DFT results

Task: estimate the r2SCAN result for an In atom (bonded to 6 O; 3.81 Å from the defect) at an O vacancy (charge +2; the missing O was bonded to 2 In and 2 Zn; nearest metals Zn at 1.8 Å, Zn at 2.4 Å, In at 2.6 Å, Zn at 2.6 Å and In at 2.7 Å) in amorphous In-Zn oxide (In:Zn = 1:3) (remark: not checked against measurements; a learned potential made the glass; without the cell's charged background, about 0.2 eV higher per unit of positive charge; with the core hole its sign may differ).
Answer: initial-state In 1s core-level binding energy shift relative to the In average in the defect-free film -0.22 eV and initial-state indium 1s core-electron binding energy minus that of the same atom without the defect 0.03 eV

Q: What does r2SCAN give for an In atom (bonded to 5 O; to 6 O without the defect; 2.65 Å from the defect) at an O vacancy holding one H (charge +1; as H on metal; the missing O was bonded to 2 In and 2 Zn; nearest metals In at 2.0 Å, Zn at 2.2 Å, Zn at 2.2 Å, In at 2.6 Å and Zn at 3.2 Å) in InGaZnO₄ (amorphous) (remark: not checked against measurements; a learned potential made the glass; without the cell's charged background, about 0.2 eV higher per unit of positive charge; with the core hole its sign may differ)?
A: The initial-state In 1s core-level binding energy shift relative to the In average in the defect-free film is 0.39 eV and the initial-state indium 1s core-electron binding energy minus that of the same atom without the defect is 0.38 eV.

Q: What does r2SCAN give for an In atom (bonded to 6 O; 2.97 Å from the defect) at an O vacancy holding one H (charge +1; as H on metal; the missing O was bonded to 3 In; nearest metals In at 2.1 Å, In at 2.3 Å, In at 2.5 Å, In at 3.1 Å and In at 3.2 Å) in a-In-Zn-O (cation ratio In:Zn = 5:1) (remark: not checked against measurements; a learned potential made the glass; without the cell's charged background, about 0.2 eV higher per unit of positive charge; with the core hole its sign may differ)?
A: The initial-state In 1s core-level binding energy shift relative to the In average in the defect-free film is 0.43 eV and the initial-state indium 1s core-electron binding energy minus that of the same atom without the defect is 0.04 eV.

Q: What does r2SCAN give for an In atom (bonded to 5 O; 2.71 Å from the defect) at interstitial H (charge -1; as a hydroxyl; nearest metals Ga at 2.3 Å, In at 2.5 Å, In at 2.7 Å, In at 2.7 Å and In at 2.9 Å) in a-In-Ga-O (cation ratio In:Ga = 1:1) (remark: not checked against measurements; a learned potential made the glass; metals trap two of the electrons, and in HSE06 such forms are almost never as stable as charge +1; without the cell's charged background, about 0.2 eV higher per unit of positive charge; with the core hole its sign may differ)?
A: The initial-state In 1s core-level binding energy shift relative to the In average in the defect-free film is 0.30 eV and the initial-state indium 1s core-electron binding energy minus that of the same atom without the defect is 0.21 eV.

Q: What does r2SCAN give for an In atom (with a share of the trapped electrons; neighbours O at 2.10, 2.19, 2.29 and 2.38 Å; nearest metal Ga at 3.05 Å; 4.1 Å from the defect) at interstitial H (charge -1; as a hydroxyl; nearest metals Zn at 2.3 Å, Ga at 2.4 Å, In at 2.6 Å, In at 2.6 Å and In at 2.9 Å) in amorphous In-Ga-Zn oxide (In:Ga:Zn = 10:1:1) (remark: not checked against measurements; a learned potential made the glass; it may ionize in a larger cell; metals trap two of the electrons, and in HSE06 such forms are almost never as stable as charge +1; includes a lasting rearrangement of the glass; without the cell's charged background, about 0.2 eV higher per unit of positive charge; with the core hole its sign may differ)?
A: The initial-state In 1s core-level binding energy shift relative to the In average in the defect-free film is 0.59 eV and the initial-state indium 1s core-electron binding energy minus that of the same atom without the defect is 0.56 eV.

Task: estimate the r2SCAN result for an In atom (bonded to 5 O; 3.15 Å from the defect) at interstitial H (charge -1; as a hydroxyl; nearest metals Zn at 2.4 Å, Zn at 2.5 Å, In at 2.6 Å, In at 2.6 Å and In at 3.1 Å) in amorphous multicomponent oxide with In, Ga and Zn cations in a mole ratio of 5:1:6 (remark: not checked against measurements; a learned potential made the glass; it may ionize in a larger cell; metals trap two of the electrons, and in HSE06 such forms are almost never as stable as charge +1; includes a lasting rearrangement of the glass; without the cell's charged background, about 0.2 eV higher per unit of positive charge; with the core hole its sign may differ).
Answer: initial-state In 1s core-level binding energy shift relative to the In average in the defect-free film -0.10 eV and initial-state indium 1s core-electron binding energy minus that of the same atom without the defect -0.01 eV

Task: estimate the r2SCAN result for an In atom (bonded to 5 O; 2.99 Å from the defect) at interstitial H (charge -1; as H on metal; nearest metals Ga at 1.7 Å, In at 1.9 Å, In at 3.0 Å, Ga at 3.0 Å and In at 3.2 Å) in amorphous multicomponent oxide with In, Ga and Zn cations in a mole ratio of 2:1:2 (remark: not checked against measurements; a learned potential made the glass; usually not the lowest form at this charge; without the cell's charged background, about 0.2 eV higher per unit of positive charge; with the core hole its sign may differ).
Answer: initial-state In 1s core-level binding energy shift relative to the In average in the defect-free film 0.11 eV and initial-state indium 1s core-electron binding energy minus that of the same atom without the defect 0.07 eV

Q: What does r2SCAN give for an In atom (bonded to 5 O; 3.84 Å from the defect) at interstitial H (charge -1; as H on metal; nearest metals Zn at 1.6 Å, Zn at 2.0 Å, Ga at 2.5 Å, In at 3.2 Å and In at 3.2 Å) in amorphous multicomponent oxide with In, Ga and Zn cations in a mole ratio of 4:2:3 (remark: not checked against measurements; a learned potential made the glass; usually not the lowest form at this charge; without the cell's charged background, about 0.2 eV higher per unit of positive charge; with the core hole its sign may differ)?
A: The initial-state In 1s core-level binding energy shift relative to the In average in the defect-free film is 0.04 eV and the initial-state indium 1s core-electron binding energy minus that of the same atom without the defect is -0.03 eV.

Q: What does r2SCAN give for an In atom (with a share of the trapped electrons; neighbours O at 2.16, 2.17, 2.23, 2.28 and 2.31 Å; nearest metal Ga at 2.87 Å; 2.14 Å from the defect) at an O vacancy (charge 0; the missing O was bonded to 2 In, 1 Ga and 1 Zn; nearest metals Ga at 1.7 Å, In at 2.1 Å, In at 2.4 Å, Zn at 2.7 Å and Zn at 2.9 Å) in amorphous multicomponent oxide with In, Ga and Zn cations in a mole ratio of 2:1:3 (remark: not checked against measurements; a learned potential made the glass; it may ionize in a larger cell; with the core hole its sign may differ)?
A: The initial-state In 1s core-level binding energy shift relative to the In average in the defect-free film is -0.07 eV and the initial-state indium 1s core-electron binding energy minus that of the same atom without the defect is 0.26 eV.

Q: What does r2SCAN give for an In atom (bonded to 5 O; 3.80 Å from the defect) at interstitial H (charge -1; as H on metal; nearest metals Ga at 1.6 Å, Zn at 2.0 Å, Ga at 2.6 Å, Ga at 2.9 Å and Ga at 3.0 Å) in amorphous multicomponent oxide with In, Ga and Zn cations in a mole ratio of 1:3:2 (remark: not checked against measurements; a learned potential made the glass; usually not the lowest form at this charge; without the cell's charged background, about 0.2 eV higher per unit of positive charge; with the core hole its sign may differ)?
A: The initial-state In 1s core-level binding energy shift relative to the In average in the defect-free film is 0.15 eV and the initial-state indium 1s core-electron binding energy minus that of the same atom without the defect is -0.19 eV.

Q: What does r2SCAN give for an In atom (bonded to 6 O; 3.14 Å from the defect) at interstitial H (charge +1; as a hydroxyl; nearest metals Ga at 2.3 Å, In at 2.6 Å, In at 2.8 Å, In at 3.0 Å and In at 3.0 Å) in a-In-Ga-O (cation ratio In:Ga = 3:1) (remark: not checked against measurements; a learned potential made the glass; without the cell's charged background, about 0.2 eV higher per unit of positive charge; with the core hole its sign may differ)?
A: The initial-state In 1s core-level binding energy shift relative to the In average in the defect-free film is -0.40 eV and the initial-state indium 1s core-electron binding energy minus that of the same atom without the defect is 0.10 eV.

Q: What does r2SCAN give for an In atom (bonded to 5 O; 3.33 Å from the defect) at interstitial H (charge -1; as H on metal; nearest metals In at 1.8 Å, In at 1.9 Å, In at 3.2 Å, In at 3.3 Å and In at 3.4 Å) in In₂O₃ (amorphous) (remark: not checked against measurements; a learned potential made the glass; usually not the lowest form at this charge; includes a lasting rearrangement of the glass; without the cell's charged background, about 0.2 eV higher per unit of positive charge; with the core hole its sign may differ)?
A: The initial-state In 1s core-level binding energy shift relative to the In average in the defect-free film is -0.05 eV and the initial-state indium 1s core-electron binding energy minus that of the same atom without the defect is 0.15 eV.